niobium zinc carbide Nb$_{4}$Zn$_{2}$C in Fd-3m, cubic, (111) surface; r²SCAN; surface energy γ: 2.13 J m⁻²
Ag4Hg3Sn2Se9 in P1, (10-1) surface; r²SCAN; surface energy γ: 0.20 J m⁻²
tantalum tungsten boride TaWB$_{2}$ in Amm2, orthorhombic, (013) surface; r²SCAN; surface energy γ: 3.03 J m⁻²
Sr$_{2}$PdSn$_{6}$ intermetallic in Cmce, orthorhombic, (110) surface; r²SCAN; surface energy γ: 0.71 J m⁻²
potassium bismuth copper sulfide KBi$_{2}$CuS$_{4}$ in Cmc2$_{1}$, orthorhombic, (110) surface; r²SCAN+rVV10; surface energy γ: 0.49 J m⁻²
TaSbO$_{4}$ (001) in P-1, triclinic; r²SCAN (remark: perhaps lowered by a distortion); surface energy γ: 0.62 J m⁻²
skutterudite Ru$_{4}$TbP$_{12}$ (301); r²SCAN; surface energy γ: 1.57 J m⁻²
TcNi$_{2}$ intermetallic in Immm, orthorhombic, (015) surface, spin polarisation off; r²SCAN; surface energy γ: 2.73 J m⁻²
CaIn$_{2}$ intermetallic in P6$_{3}$/mmc, hexagonal, (11-20) surface; r²SCAN+rVV10; surface energy γ: 1.04 J m⁻²
ZrNbN2 in P4/mmm, (100) surface; r²SCAN+rVV10; surface energy γ: 2.42 J m⁻²
Ni$_{5}$GaAl$_{2}$ intermetallic in Cmmm, orthorhombic, (221) surface, spin polarisation off; r²SCAN; surface energy γ: 1.84 J m⁻²
Y$_{3}$SiN$_{2}$ (21-30) in P6$_{3}$/mmc, hexagonal; GGA-PBEsol; surface energy γ: 1.28 J m⁻²
lanthanum copper silicide La$_{3}$Cu$_{4}$Si$_{4}$ in Immm, orthorhombic, (112) surface; r²SCAN; surface energy γ: 1.25 J m⁻²
α-thorium disilicide (001); GGA-PBEsol; surface energy γ: 1.19 J m⁻²
lithium gadolinium copper antimonide LiGdCu$_{2}$Sb$_{2}$ in P3m1, trigonal, (0001) surface; r²SCAN; surface energy γ: 0.51 J m⁻²
Mo$_{6}$Ni$_{7}$ intermetallic in R-3m, rhombohedral, (02-21) surface; r²SCAN; surface energy γ: 2.86 J m⁻²
strontium cadmium arsenide Sr$_{2}$CdAs$_{2}$ in Cmc2$_{1}$, orthorhombic, (010) surface; r²SCAN+rVV10; surface energy γ: 0.89 J m⁻²
Sr2PdIn3 in Cm, (20-1) surface; r²SCAN; surface energy γ: 0.54 J m⁻²
strontium manganese copper phosphide Sr$_{17}$MnCu$_{18}$P$_{18}$ in P3m1, trigonal, (11-20) surface; r²SCAN; surface energy γ: 0.92 J m⁻²
lanthanum monogermanide (211) in Pnma, orthorhombic; r²SCAN+rVV10 (remark: perhaps lowered by a distortion); surface energy γ: 1.02 J m⁻²
NbW7 in P4/mmm, (113) surface; r²SCAN; surface energy γ: 3.73 J m⁻²
zirconium titanium arsenide ZrTiAs in I4/mmm, tetragonal, (112) surface; r²SCAN; surface energy γ: 1.72 J m⁻²
Ta$_{8}$BiLa$_{7}$O$_{8}$N$_{16}$ (131) in Fmm2, orthorhombic; r²SCAN; surface energy γ: 1.52 J m⁻²
ZrTiS6 in Pm, (001) surface; r²SCAN+rVV10; surface energy γ: 0.18 J m⁻²
OsHg$_{7}$Cu$_{16}$Si$_{8}$Te$_{24}$S$_{8}$ (110) in Cm, monoclinic; r²SCAN+rVV10; surface energy γ: 0.46 J m⁻²
Ni6GeO8 in Fm-3m, (211) surface; r²SCAN+U; surface energy γ: 2.00 J m⁻²
RbLiMoO4 in Cc, (010) surface; r²SCAN+rVV10; surface energy γ: 0.48 J m⁻²
Ag$_{3}$In$_{2}$ intermetallic in P-3m1, trigonal, (20-21) surface; r²SCAN; surface energy γ: 0.75 J m⁻²
magnesium rhodium boride MgRh$_{3}$B$_{2}$ in P6/mmm, hexagonal, (21-30) surface; r²SCAN; surface energy γ: 1.88 J m⁻²
Zr6CO2 in P-31m, (11-21) surface; r²SCAN; surface energy γ: 1.66 J m⁻²
Na$_{2}$PO$_{3}$ (110) in C2/m, monoclinic; r²SCAN; surface energy γ: 0.37 J m⁻²
magnesium sulphide (110) in F-43m, cubic; r²SCAN; surface energy γ: 0.67 J m⁻²